α-Al2O3(0001) (hydroxylated, bridging OH: 15.3 nm⁻²), band of the O-H stretch of hydrogen-bonded OH bonded to two Al (one mode per cell) at the reacting site before the step Ru(chd)(CO)3 → Ru(chd)(CO)2* + CO (chd = 1,3-cyclohexadiene), slab model with a cell area of 1.4 nm² | DFT (PBEsol) (remark: not checked against measurements; rough, from few k-points) | infrared intensity per cell, sum of the two in-plane polarizations: 700 km/mol
amorphous In-Ga-Zn-O (In:Ga:Zn = 5:1:3), O atom (bonded to 4 In; 3.61 Å from the defect) at an O vacancy holding one H (charge -1; as H on metal; the missing O was bonded to 2 In and 2 Zn; nearest metals In at 1.7 Å, In at 2.0 Å, Zn at 2.3 Å, Zn at 2.9 Å and Ga at 3.6 Å) | HSE06 on r2SCAN geometries (remark: such values missed their lab check; a learned potential made the glass; it may ionize in a larger cell; metals trap two of the electrons, and in HSE06 such forms are almost never as stable as charge +1; the sign means little, as η is near 1) | ¹⁷O NMR quadrupolar coupling parameter C_Q: 2.36 MHz
(100) slab in vacuum with 6 cation layers cleaved from bulk α-PbO2-type GeO2 (space group Pbcn), 1 adsorbed H2O per face per 25 Å² surface unit cell, indices based on a 4.3 × 5.3 × 4.8 Å unit cell | one-shot HSE06 on r2SCAN+rVV10 orbitals and geometries (remark: not checked against measurements; sensitive to the arrangement of H) | change in ionization potential relative to the bare film (from the bulk VBM, averaged over both surfaces): -1.16 eV
hydrolytic cleavage of the silicon–oxygen bond of the SiO2 model compound Si(OSiH3)2F-OSiH3 by H3O⁺ in aqueous acid, 3 additional explicit H₂O, etchant at 1 mol L⁻¹, associative reaction path | ωB97M-V/C-PCM//B3LYP-D4 (remark: this method missed its lab check; probably too high, as the hydronium must stay beside the bond) | ΔG(INT1, adduct) at 25 °C relative to separated reactants: 85.9 kJ/mol | ΔG‡ of TS2 (2 H transfers) measured from the separated reactants at 25 °C: 106.9 kJ/mol | G(INT2, adduct) − G(separated reactants) at 25 °C: 90.6 kJ/mol | Gibbs energy of the third reaction intermediate (adduct) minus the summed Gibbs energies of the individual reactants at 25 °C: 93.1 kJ/mol
monoclinic HfO2 (P21/c), C on O's site next to Ti on Hf's site, charge +1, spin 1/2, on the O site with 3 Hf at a mean 2.08 Å, about C1 symmetry, nucleus: Hf with 7 O at 2.02 to 2.34 Å, 3.12 Å from the atom with the most spin | r2SCAN on HSE06 geometries (remark: hardly checked against measurements for such a metal; this charge is never the stable one; the isotropic part lacks core polarization) | isotropic hyperfine coupling constant of ¹⁷⁷Hf: 17.7 MHz | axial part (A∥ − A_iso)/2 of the ¹⁷⁷Hf hyperfine tensor: 1.97 MHz
amorphous In-Ga mixed oxide with a molar In-to-Ga ratio of 3:1, O atom (bonded to 4 In at 2.09 to 2.64 Å), quenched, defect-free, sample ID 7 | LAK on r2SCAN geometries (remark: such values missed their lab check; a learned potential made the glass) | ¹⁷O NMR quadrupolar coupling parameter C_Q: 2.95 MHz
Hf(CH3O)(MeCp)2(CH2) adsorbed on Hf/N-terminated HfN(100) | rev-vdW-DF2 | minimum adsorbate–surface C–Hf distance: 2.38 angstrom | minimum adsorbate–surface O–Hf distance: 2.25 angstrom | d_max(Hf-C) within the adsorbate: 2.63 angstrom | longest intra-adsorbate C-C bond length: 1.49 angstrom | intra-adsorbate Hf–O bond length: 2.16 angstrom | intra-adsorbate C–O bond length: 1.43 angstrom
a bilayer of α-In2Se3-type Al2Se3 (fourfold side up) on α-In2Se3-type Al2Se3 (fourfold side down) midway between AbBcA BcAaB and AbBcA CaBbC stacking, sites lettered from the bottom, anions in capitals | rev-vdW-DF2 (remark: not checked against measurements; sensitive to the choice of valence shells) | ΔE vs. AbBcA BcAaB stacking: 20.66 meV per unit cell | vertical separation between the closest atomic planes of neighboring layers: 3.340 angstrom
aqueous cleavage of the Si-O bond of Si(OH)3-OGe(OH)3 (a cluster model of SiGe's oxide) by OH⁻ with N(CH3)4⁺, associative mechanism, 3 additional explicit waters, preformed etchant complex at 1 mol/L | PBE0-D3(BJ)/SMD//B3LYP-D4 (remark: this method missed its lab check) | free energy of the pre-reaction complex with respect to the isolated reactants at 25 °C: -31.7 kJ/mol | G(TS1) − G(separated reactants) for Si–O bond formation with H transfer at 25 °C: 17.1 kJ/mol | G_rel of the intermediate (adduct, 25 °C, separated reactants as reference): -0.6 kJ/mol | relative free energy of TS2 at 25 °C (Si-O cleavage, separated reactants taken as zero): 13.6 kJ/mol | G_rel of the product complex (25 °C, reference: infinitely separated reactants): -20.7 kJ/mol
P6_3mc ZnO with a substitutional Bi_Zn concentration of 5.9×10²⁰ cm⁻³ (1.39% of Zn sites), regularly spaced neutral dopants, constrained to the pristine r2SCAN cell, no SO coupling | r2SCAN meta-GGA (remark: the same calculation in HSE06 missed its lab check) | Fermi level position above the VBM: 2.161 eV | blue shift of the absorption edge: 1.016 eV | conduction-electron optical mass m_opt: 0.419 m₀ | unscreened plasma frequency: 1.39 eV
the aqueous cleavage of the Si-O bond of SiF3-OAl(OH)3⁻ (a cluster model of a silicate of Al) by HF, 3 further explicit waters, etchant at 1 mol/L, associative path | ωB97M-V/SMD//B3LYP-D4 (remark: this method missed its lab check; the metal has fewer neighbors than in many solids, so may react far more easily than its film; the metal may hold too few waters; forms with a further bridge, which can be much lower, were left out) | Gibbs free energy barrier at 25 °C (largest rise from the reactants or any preceding minimum): 31.8 kJ/mol | common logarithm of the transition-state theory (TST) rate per bond per second in 1 molar etchant at 25 °C: 7.2
Ir(CH2CHCHCH2)Cp adsorbed on Ir(211) precovered with 7.7 CO per nm², periodic surface cell of 1.82 square nanometres | rev-vdW-DF2 | nearest-neighbour distance from adsorbate Ir to surface Ir: 2.69 angstrom | minimum adsorbate–surface C–Ir distance: 2.12 angstrom | d_max(Ir-C) within the adsorbate: 2.26 angstrom | longest intra-adsorbate C-C bond length: 1.47 angstrom
Ru (P63/mmc, hexagonal), adsorbed Br* on the (0001) facet, (01-19) vicinal slab, no reconstruction, alternating A/B steps, avg. terrace width 10.5 Å, coverage: 1 Br per 8.1 Å of step, site: fcc at B step (close-packed, triangular microfacet), Br-Ru bonds: 2 edge + 1 terrace | DFT (PBEsol) (remark: converged only to about 0.04 eV) | change in work function (Φ − Φ_clean): -0.11 eV
amorphous HfAl2O5, reaction Al-O + H2 → Al-H + H-O of one molecule with one Al-O bond, at one 1.79 Å bond picked as typical, with the attacked Al bonded to 4 O, and the leaving O to 2 Al and 2 Hf at angles of 107°, 109° and 110° to the bond | r2SCAN on r2SCAN+rVV10 geometries (remark: barely checked against measurements; a learned potential made the glass; other bonds change too; probably about 0.2 eV too low, to judge by coupled cluster on molecules; the search is unsure in glasses with a metal; the attacked bond doesn't fully break) | energy of the activated complex relative to the free gas and the bare glass: 2.84 eV | ΔE‡ relative to the molecule's lowest minimum beside the bond: 1.09 eV
SiI transfer from adsorbed cyclo[CH(SiI)CHCHCHCH] to the Si-terminated C49-TiSi2(021) surface (axes a < c < b) to leave adsorbed Cp | harmonic transition-state theory on optB88-vdW//rev-vdW-DF2 (remark: the same calculation in rev-vdW-DF2 missed its lab check on barriers) | log10 of the rate constant of the forward reaction in s⁻¹ at 200 °C: 7.7 | log10 of the rate constant of the forward reaction in s⁻¹ at 300 °C: 8.8 | log10 of the rate constant of the forward reaction in s⁻¹ at 400 °C: 9.6 | common logarithm of the rate constant of the back reaction in s⁻¹ per site, at 300 °C and unit coverages: 7.4
Co (P63/mmc), free-standing 3.96 nm thick (0001) film, 20 atomic layers | r2SCAN on rescaled PBEsol geometries (remark: this method missed its lab check on elements' work functions) | Φ: 4.96 eV
rutile (TiO2), F_O–F_O, charge +1, spin 1/2, about C1 symmetry, nucleus: Ti with 6 O at 2.01 to 2.04 Å, with the most spin | PBEsol on HSE06 geometries (remark: this charge is never the stable one) | Voronoi atomic spin population ρ: 0.376 electrons
gas-phase oxidative addition of Si2H6 to Pt(CH3)2(CO)2 to form Pt(SiH3)2(CH3)2(CO)2 | ωB97M-V//ωB97X-D3(BJ) (remark: this method missed its lab check on activation energies) | Δ‡H at 298 K (singlet PES, referenced to separated reactants): 82.1 kJ/mol
Ge(100)-p(2×2) (clean, buckled dimers), surface Ge atom (bonded to 3 Ge, and to C of the adsorbate; 0.5 Å below the adsorbate-free surface's top heavy atom) beside intact adsorbed hexafluorobutadiene, adsorbed at an areal density of 0.78/nm² | r2SCAN ΔSCF on r2SCAN+rVV10 geometries (remark: its lab check passed, but had no case like this; a 3p hole stands in for the 3d one) | E_B(Ge 3d5/2) (adsorbate-free surface E_vac = 0, calibrated to one experimental line): 34.14 eV | E_B(Ge 3d5/2) − E_B(substrate Ge 3d5/2): 0.34 eV | Ge 3d5/2 XPS shift due to initial-state effects, measured from the substrate's own peak: 0.23 eV | Ge 3d5/2 final-state shift vs. the substrate line: 0.11 eV
pristine tungsten (110) substrate, C atom (in C8H10O2Ru; bonded to 3 H and C; one of 2 alike) of the adsorbed product of the step Ru(dmbd)(CO)3 → Ru(dmbd)(CO)2* + CO* (dmbd = 2,3-dimethylbutadiene), adsorbed at an areal density of 0.88/nm² | r2SCAN ΔSCF on r2SCAN+rVV10 geometries (remark: not checked against measurements; the product may have lower forms) | core-level C 1s binding-energy shift (relative to C bonded to 3 H and C in gaseous Ru(dmbd)(CO)3, after adding the adsorbate-free surface's work function): -1.46 eV | initial-state part of the C 1s shift (relative to C bonded to 3 H and C in gaseous Ru(dmbd)(CO)3, after adding the adsorbate-free surface's work function): 0.36 eV | final-state (screening) part of the C 1s shift (relative to C bonded to 3 H and C in gaseous Ru(dmbd)(CO)3, after adding the adsorbate-free surface's work function): -1.82 eV
SiHCl3(ads) → SiHCl2(ads) + Cl(ads) over O-precovered (12.3 per nm²) Ru/Si-terminated RuSi(110) of the CsCl type, periodic surface cell of 0.97 square nanometres | optB88-vdW//rev-vdW-DF2 (remark: the same calculation in rev-vdW-DF2 missed its lab check on clean surfaces' barriers; the layer has a lower arrangement that the search missed; the barrier may be too high, as the path starts above the reactants' lowest state; the surface itself rearranges; counts from the reactant's rearranged layer; the top may be too high, as its layer is in a higher form than the reactant's; the search may have missed a lower arrangement of the layer; may include a further rebuilding of the surface) | transition-state level on the energy profile, with the gas-phase reactant as zero: 2.44 eV
F-terminated Si(100)-(2×1) (one F per dimer atom), etch step (*Si)2(*SiF)SiF + Cl2(g) → (*Si)2SiClF + *SiClF (Cl2 breaking the Si-Si dimer bond), lateral cell size: 1.18 nm² | rev-vdW-DF2//r2SCAN+rVV10 (remark: r2SCAN+rVV10 missed its lab check on barriers; a lower path may exist; for an etchant aimed at that atom, though a free one may go elsewhere) | intrinsic activation barrier (referenced to the adsorbed reactants): 0.25 eV | transition-state energy minus the sum of the isolated reactant energies: 0.06 eV | effective barrier (largest energy rise from an earlier to a later state along the pathway): 0.25 eV
near-interfacial B_Si defect with H incorporated in Si3N4-on-Si(001), depth in Si = 0.7 Å, relative to interface 1 | HSE06 hybrid DFT (remark: one site in one model; this method missed its lab check) | A_iso(29Si) of the atom with the highest spin population, q = -1: -272.2 MHz
ordered Ga0.125Al0.875N (Cm, monoclinic), point defect Pd_Al, atomically ordered alloy, substitution at the 2a Wyckoff site, 4 neighbouring N atoms, average site–N distance 1.90 Å | r2SCAN meta-GGA | distance between Pd and its nearest neighbor N in the +2 charge state: 2.00 angstrom | off-centre displacement of the Pd atom at charge +2: 0.07 angstrom | distance between Pd and its nearest neighbor N in the +1 charge state: 2.02 angstrom | off-centre displacement of the Pd atom at charge +1: 0.05 angstrom | distance between Pd and its nearest neighbor N in the 0 charge state: 2.10 angstrom | off-centre displacement of the Pd atom at charge 0: 0.02 angstrom